Q: What does BLYP give for TiHf8 [P6/mmm]?
A: The electronic density of states near the Fermi level (within about 0.4 eV) is 1.089 states/eV per atom.

Task: estimate the HSE06 result for a neutral Nb vacancy (site 5 of 5) in InMoNb14 [#123] (32-atom supercell).
Answer: electronic density of states near the Fermi level (within about 0.4 eV) 0.853 states/eV per atom

Task: estimate the PBEsol result for In8IrLa2 [#123].
Answer: electronic density of states near the Fermi level (within about 0.4 eV) 0.407 states/eV per atom

Q: What does r2SCAN give for ordered Ba0.5Ca0.5N2 [#5]?
A: The electronic density of states near the Fermi level (within about 0.4 eV) is 0.470 states/eV per atom.

Task: estimate the r2SCAN-L result for a Te-for-P substitution in CoCrP [#62] (1 out of 8).
Answer: electronic density of states near the Fermi level (within about 0.4 eV) 0.848 states/eV per atom, DOS spin polarization near E_F 42.03 %, net spin magnetic moment per cell 17.22 μB and maximum atom-resolved spin moment 2.114 μB

Task: estimate the LDA result for an Au-for-Ir substitution in Ir2ZnZr [#225] (1 out of 16).
Answer: electronic density of states near the Fermi level (within about 0.4 eV) 0.372 states/eV per atom

Task: estimate the HSE06 result for a Sn-for-Ga substitution in CuGaIrPd [#216] (1 out of 8).
Answer: electronic density of states near the Fermi level (within about 0.4 eV) 0.219 states/eV per atom

Q: What does LDA give for a neutral Mo vacancy in TiNbMo2Al12 [I4/mmm] (32-atom cell)?
A: The electronic density of states near the Fermi level (within about 0.4 eV) is 0.309 states/eV per atom.

Q: What does LDA give for MoTa3W2 [#65]?
A: The electronic density of states near the Fermi level (within about 0.4 eV) is 0.722 states/eV per atom.

Q: What does HSE06 give for Y4InSe2S [I4/mmm]?
A: The electronic density of states near the Fermi level (within about 0.4 eV) is 0.237 states/eV per atom, the shear modulus (VRH average) is 44.58 GPa, the aggregate Young's modulus Y (VRH) is 111.3 GPa, the elastic constant C11 is 176.4 GPa, the elastic constant C12 is 21.41 GPa and the elastic constant C13 is 20.85 GPa.

Q: What does HSE06 give for a Zr-for-Ta substitution in 211 MAX phase AlCTa2 (doped with 6.25% zirconium)?
A: The electronic density of states near the Fermi level (within about 0.4 eV) is 0.247 states/eV per atom.

Q: What does r2SCAN give for BePb3S4 [#215]?
A: The electronic density of states near the Fermi level (within about 0.4 eV) is 0.110 states/eV per atom.

Q: What does optPBE-vdW give for CaY3Si8 [P-4m2]?
A: The electronic density of states near the Fermi level (within about 0.4 eV) is 0.357 states/eV per atom.

Q: What does PBEsol give for a Li-for-Pd substitution in δ-Al3Pd2 (1 out of 18)?
A: The electronic density of states near the Fermi level (within about 0.4 eV) is 0.245 states/eV per atom.

Task: estimate the r2SCAN+rVV10 result for a Pt-for-Ga substitution in Co2FeGa [#225] (1 out of 8).
Answer: electronic density of states near the Fermi level (within about 0.4 eV) 0.459 states/eV per atom, DOS spin polarization near E_F -25.20 %, net spin magnetic moment per cell 44.33 μB and maximum atom-resolved spin moment 3.004 μB

Q: What does r2SCAN give for Ni9YZr2 [#123] (remark: doubtful)?
A: The electronic density of states near the Fermi level (within about 0.4 eV) is 0.501 states/eV per atom.

Q: What does vdW-DF-cx give for Cu substituting for Zn in Ba2ZnSi3 [Fmmm] (1 in 4)?
A: The electronic density of states near the Fermi level (within about 0.4 eV) is 0.411 states/eV per atom.

Task: estimate the PBEsol result for a Bi-for-Ge substitution in Cu7Ge [#225] (1 out of 4) (remark: doubtful).
Answer: electronic density of states near the Fermi level (within about 0.4 eV) 0.323 states/eV per atom

Task: estimate the rev-vdW-DF2 result for a neutral Se vacancy (site 3 of 3) in S5Se3Ta2W2 [#156] (36-atom supercell).
Answer: electronic density of states near the Fermi level (within about 0.4 eV) 0.325 states/eV per atom

Task: estimate the optB88-vdW result for Ge4Pt3Sr2Zn [#115].
Answer: electronic density of states near the Fermi level (within about 0.4 eV) 0.435 states/eV per atom

Task: estimate the PBEsol result for a Si-for-Ga substitution in GaTi3Zn2 [#12] (1 out of 6).
Answer: electronic density of states near the Fermi level (within about 0.4 eV) 0.879 states/eV per atom

Q: What does HSE06 give for Ta2W3Si10 [C2/m]?
A: The electronic density of states near the Fermi level (within about 0.4 eV) is 0.188 states/eV per atom.

Task: estimate the PBEsol result for a Pd-for-Al substitution in B2 AlRu [#221] (1 out of 16).
Answer: electronic density of states near the Fermi level (within about 0.4 eV) 0.798 states/eV per atom

Q: What does AM05 give for Fe2MnNi3Pd3 [#155]?
A: The electronic density of states near the Fermi level (within about 0.4 eV) is 0.857 states/eV per atom, the DOS spin polarization near E_F is -40.64 % and the maximum atom-resolved spin moment is 3.557 μB.